{"formula": "F_O defect in a-In-Ga-Zn-O with a cation ratio of In:Ga:Zn = 5:1:6", "case": "O site, original bond lengths 1.82 Å (Ga), 2.15 Å (In), 2.16 Å (In), Fermi energy at the CBM, relative to ½F₂ and ½O₂", "xc": "r2SCAN", "remark": "a learned potential made the glass; not checked against measurements; one site in one model; may include the glass's own relaxation", "charged-state formation energy (q = +1) [eV]": -1.23}
{"formula": "Mo(NH)I adsorbed on Mo/N-terminated β-Mo2N(001)", "xc": "r2SCAN+rVV10//rev-vdW-DF2", "remark": "the same calculation in rev-vdW-DF2 missed its lab check; the program warned about an electronic state", "ΔEf [Mo(s), HI(g), NH₃(g), H₂(g) reference] [eV]": -1.99}
{"formula": "AlCl₄ adsorbed on the Al/Ir-terminated IrAl(110) surface", "xc": "optB88-vdW//rev-vdW-DF2", "remark": "the same calculation in rev-vdW-DF2 missed its lab check", "ΔEf (vs. Al(s), HCl(g), H₂(g)) [eV]": -5.93}
{"formula": "Ru(cyclo[CH2CHCHCHCHCH])(CO)3 adsorbed on Al-terminated RuAl(100)", "xc": "r2SCAN+rVV10//rev-vdW-DF2", "remark": "the same calculation in rev-vdW-DF2 missed its lab check; some starts fell apart, so it may be short-lived", "ΔEf [Ru(s), CH₄(g), H₂O(g), H₂(g) reference] [eV]": 12.27}
{"formula": "nitrogen incorporated in place of oxygen in the amorphous In₂O₃ network", "case": "fourfold oxygen site, In–O bonds of 2.12, 2.13, 2.26 and 2.36 Å before substitution, εF at the CBM, ½N₂ and ½O₂ as references", "xc": "HISS", "remark": "a learned potential made the glass; not checked against measurements, and a related check on crystals missed; one site in one model", "charged-state formation energy (q = +1) [eV]": 6.03, "charged-state formation energy (q = -1) [eV]": 4.03}
{"formula": "N_O defect in a-In-Ga-Zn-O with a cation ratio of In:Ga:Zn = 2:1:2", "case": "EF = E_CBM, chemical potentials from ½N₂ and ½O₂, O site with bonds of 1.88 Å to Zn, 2.07 Å to Ga, and 2.16 and 2.34 Å to In before substitution", "xc": "HISS", "remark": "a learned potential made the glass; not checked against measurements, and a related check on crystals missed; a single hole may be bound too weakly; one site in one model", "charged-state formation energy (q = 0) [eV]": 4.73}
{"formula": "(CH3)3CNH adsorbed on Mo(321)", "xc": "optB88-vdW//rev-vdW-DF2", "remark": "the same calculation in rev-vdW-DF2 missed its lab check", "formation energy E_f with respect to gaseous CH₄, NH₃ and H₂ [eV]": 0.53}
{"formula": "Ni(CH3C(O)CHC(CH2)O)(acac) adsorbed on Ni(111)", "case": "acac: acetylacetonate", "xc": "rev-vdW-DF2", "remark": "this method missed its lab check", "ΔEf [Ni(s), CH₄(g), H₂O(g), H₂(g) reference] [eV]": 9.21}
{"formula": "molecule of O₂ occupying an interstice of a low-density amorphous InGaZnO₄ network (mass density 5.53 g/cm³)", "case": "adjacent to a void, where the charge 0 state is a triplet O₂ molecule with no metal bound to either O, Fermi energy at the conduction band edge, relative to gaseous O₂", "xc": "DD-PBE0", "remark": "a learned potential made the glass; not checked against measurements, and a related check on crystals missed; without dispersion; one site in one model; includes a lasting rearrangement of the glass", "charged-state formation energy (q = -1) [eV]": -0.33}
{"formula": "Ni(cyclo[CCHCHCHCH])Cp adsorbed on Ni-terminated δ-Ni2Si(100) (axes b < a < c)", "xc": "r2SCAN+rVV10//rev-vdW-DF2", "remark": "the same calculation in rev-vdW-DF2 missed its lab check", "ΔEf (vs. Ni(s), CH₄(g), H₂(g)) [eV]": 10.28}
{"formula": "N_O defect in a-In-Ga-Zn-O with a cation ratio of In:Ga:Zn = 3:2:1", "case": "on a fourfold O site with Ga (1.85, 1.97 Å) and In (2.25, 2.63 Å) neighbors in the pristine host, Fermi energy at the conduction band edge, with respect to ½N₂ and ½O₂", "xc": "r2SCAN", "remark": "a learned potential made the glass; not checked against measurements, and a related check on crystals missed; one site in one model; includes a lasting rearrangement of the glass", "charged-state formation energy (q = -1) [eV]": 3.51}
{"formula": "CNH adsorbed on Si-terminated TaSi2(10-12)", "xc": "RPBE//rev-vdW-DF2", "remark": "the same calculation in rev-vdW-DF2 missed its lab check", "formation energy E_f with respect to gaseous CH₄, NH₃ and H₂ [eV]": 2.05}
{"formula": "AlHI adsorbed on the Al/Sc-terminated Al₃Sc(111) surface", "xc": "rev-vdW-DF2", "remark": "this method missed its lab check", "formation energy relative to Al(s) and HI(g) [eV]": -1.92}
{"formula": "interstitial O₂ in a-InGaZnO with In:Ga:Zn = 4:1:1", "case": "site: beside a void, species at charge 0: triplet O₂, metal bonds: none for one O and In at 2.48 Å for the other, Fermi level: CBM, reference: O₂ gas", "xc": "HSE06 (relaxed in HSE06)", "remark": "a learned potential made the glass; not checked against measurements, and a related check on crystals missed; without dispersion; one site in one model", "charged-state formation energy (q = 0) [eV]": 1.55}
{"formula": "RuO(cymene) adsorbed on Ru(0001)", "case": "cymene: p-cymene", "xc": "r2SCAN+rVV10//rev-vdW-DF2", "remark": "the same calculation in rev-vdW-DF2 missed its lab check", "ΔEf [Ru(s), CH₄(g), H₂O(g), H₂(g) reference] [eV]": 8.24}
{"formula": "interstitial Cl in amorphous Ga-Zn-O with an Ga/Zn atomic ratio of 1/2", "case": "where the charge -1 state is a chloride ion with Cl bound to one Ga at 2.44 Å and one Zn at 2.77 Å, Fermi energy at the conduction band edge, relative to half a Cl₂ molecule", "xc": "HSE06 (relaxed in HSE06)", "remark": "a learned potential made the glass; not checked against measurements; one site in one model", "charged-state formation energy (q = -1) [eV]": -1.39}
{"formula": "F on O's site in amorphous In-Ga-Zn oxide (In:Ga:Zn = 5:1:3)", "case": "at an O site originally bonded to In at 2.07 Å, Zn at 2.15 Å, In at 2.23 Å, In at 2.34 Å, Fermi level at the conduction band minimum, against ½F2 and ½O2", "xc": "r2SCAN", "remark": "a learned potential made the glass; not checked against measurements; one site in one model; may include the glass's own relaxation; in a larger cell the conduction band may take its electrons; includes a lasting rearrangement of the glass", "charged-state formation energy (q = -1) [eV]": 0.41}
{"formula": "SiF₃ on the Si-terminated C49-TiSi₂(021) surface (a < c < b)", "xc": "optB88-vdW//rev-vdW-DF2", "remark": "the same calculation in rev-vdW-DF2 missed its lab check", "formation energy E_f with respect to gaseous HF, SiH₄ and H₂ [eV]": -4.65}
{"formula": "near-interface O vacancy in the nitrided SiO₂/4H-SiC system on the polar (0001) and (000-1) faces", "case": "0.9 Å into the amorphous SiO2 from interface 1, the Si face, (0001), of 4H-SiC against nitrided SiO2, at a site bonded to 2 Si, Fermi level at the VBM of 4H-SiC, against O2 molecules", "xc": "HSE06", "remark": "one site in one model; not checked against measurements", "ΔHf (q = +2) [eV]": 4.77, "ΔHf (q = +1) [eV]": 5.22, "ΔHf (q = 0) [eV]": 5.26}
{"formula": "interstitial molecular O₂ in amorphous indium zinc oxide (In:Zn = 1:3)", "case": "site: beside a void, species at charge 0: triplet O₂, metal bonds: none for one O and Zn at 2.30 Å for the other, Fermi level: CBM, reference: O₂ gas", "xc": "HSE06", "remark": "a learned potential made the glass; not checked against measurements, and a related check on crystals missed; without dispersion; one site in one model", "charged-state formation energy (q = 0) [eV]": 1.55, "charged-state formation energy (q = -1) [eV]": 0.97, "charged-state formation energy (q = -2) [eV]": 0.65}
{"formula": "Ti(HN(CH3)2)(N(CH3)2)CpN adsorbed on N/Ti-terminated TiN(100)", "xc": "RPBE//rev-vdW-DF2", "remark": "the same calculation in rev-vdW-DF2 missed its lab check; some starts fell apart, so it may be short-lived", "ΔEf [Ti(s), CH₄(g), NH₃(g), H₂(g) reference] [eV]": 10.46}
{"formula": "oxygen interstitial close to the amorphous HfO₂/amorphous InGaZn₄O₇ interface", "case": "1.2 Å deep in amorphous HfO₂ measured from interface 1, site bonded to 2 O for charge +2 and to 2 Hf + 1 Zn for charge -2, Fermi level at the VBM of amorphous InGaZn₄O₇, O₂ molecules as reservoir", "xc": "HISS", "remark": "one site in one model; not checked against measurements", "ΔHf (q = +1) [eV]": -0.44}
{"formula": "CH3N(C)CH adsorbed on W(110)", "xc": "RPBE//rev-vdW-DF2", "remark": "the same calculation in rev-vdW-DF2 missed its lab check", "formation energy E_f with respect to gaseous CH₄, NH₃ and H₂ [eV]": 3.73}
{"formula": "SiCl₂N(C(CH₃)(NCH(CH₃)₂))(CH(CH₃)₂)(ads) on CoSi(100) with Co/Si surface termination", "xc": "RPBE//rev-vdW-DF2", "remark": "the same calculation in rev-vdW-DF2 missed its lab check", "E_form relative to CH₄, NH₃, SiH₄, HCl and H₂ gases [eV]": 6.78}